Q: What does LAK on r²SCAN geometries give for an In atom (bonded to 5 O at 2.04 to 2.21 Å) in low-density amorphous InGaZnO4 (4.75 g/cm³) (pristine, quenched model 1) (remark: such values missed their lab check, which had only other elements; a learned potential made the glass)?
A: The ¹¹⁵In NMR quadrupolar coupling parameter C_Q is 272 MHz.